First-principles data

Crystal	Symmetry	Case	Method	Result
trigonal MoPt₂Se₃Te₃	P3m1	-	r²SCAN+rVV10	crystallographic density D_x 8.603 g/cm³; average nearest-neighbor distance 2.603 Å; cell parameter a 3.780 Å; unit-cell edge length c 17.25 Å; mean distance d_avg of the 6 nearest atoms from the Mo site 2.690 Å
monoclinic Ca₄Au₂O	P2₁/m	-	r²SCAN	V/N 26 Å3/atom
tetragonal Co₂PtNi₂Al₅	P4mm	P4mm order with 9% unlike pairs	r²SCAN	cell parameter a 2.843 Å; unit-cell edge length c 14.91 Å; crystallographic density D_x 7.785 g/cm³; average nearest-neighbor distance 2.481 Å
monoclinic ordered MgCu₂Si₀.₅Ge₀.₅S₃Se	Cm	at 10 GPa	r²SCAN	cell parameter a 9.991 Å; b-axis length 7.542 Å; unit-cell edge length c 7.519 Å; crystallographic density D_x 4.419 g/cm³; average nearest-neighbor distance 2.203 Å; shortest bond length from Mg to its first coordination sphere 2.364 Å
tetragonal ordered Sc₀.₆Ga₀.₄N	I4̄m2	-	r²SCANh	calculated E_gap 3.1 eV
monoclinic SnPt₃S₃Se₅	Pm	-	r²SCAN+D3(BJ)	V/N 22 Å3/atom
D022 VAl3	I4/mmm	-	HSEsol	V/N 14 Å3/atom
Cr2HgN	Pmmn	-	GGA-PBEsol	crystallographic density D_x 10.44 g/cm³; average nearest-neighbor distance 2.152 Å; cell parameter a 2.946 Å; b-axis length 3.783 Å; unit-cell edge length c 9.099 Å; mean distance d_avg of the 12 nearest atoms from the Hg site 2.991 Å